DFT results

## CaMg2Se3 in No. 71
vdW-DF results
calculated minimum vertical band gap: 2.169 eV

## FeIr3 in Fmmm
AM05 results
DOS within ~0.4 eV of EF: 1.063 states/eV per atom
spin polarization near EF: 0.99 %
largest on-site spin moment: 2.394 Bohr magnetons

## Se5S3 in P1
M05-2X results
calculated bandgap energy: 5.0 eV

## NiGe2 in No. 225, on the lattice of NiSi2
OFR2 results
DOS within ~0.2 eV of EF: 0.301 states/eV per atom
mean Fermi speed: 8.016 10⁵ m/s
largest on-site spin moment: 0.000 Bohr magnetons

## ordered AlAs0.5Sb0.5 in No. 122, -1.2% biaxial strain in the (001) plane
DFT-LDA results
calculated minimum vertical band gap: 1.270 eV

## ordered Ge0.5Si0.5O2 in No. 20
DFT-LDA results
formation energy per atom: -2.4 eV per atom

## CaScSeS in No. 160
r2SCAN+SOC results
formation energy per atom: -2.1 eV per atom

## Sn3Ge4C in No. 156, +2% uniaxial strain along [0001], other dimensions held
GGA-PBEsol results
strain energy: 4.382 meV atom⁻¹
tension-positive uniaxial stress: 2.780 GPa

## ordered AgAlS0.5Te0.5Se in No. 5, -1% biaxial strain in the (001) plane
GGA-PBEsol results
average volume per atom: 24 Å³ per atom

## ordered SbSeBr0.25Cl0.75 in No. 156
GW (G0W0 from r2SCAN) results
calculated minimum vertical band gap: 1.593 eV

## ordered Mg0.5Hg0.5Te in No. 38
SOGGA results
harmonic average of the effective mass of holes over crystal directions: 0.188 m0

## TaHf2Mo3Al2 in No. 5
rVV10 results
calculated bandgap energy: 0.0 eV